First-principles data

Zr4CN3 (Pm-3m); PBEsol with the coupling to phonons; Sommerfeld constant γ: 8.51 mJ/(mol K²)
C15 LaIr₂; PBEsol with the coupling to phonons; Sommerfeld constant γ: 2.60 mJ/(mol K²)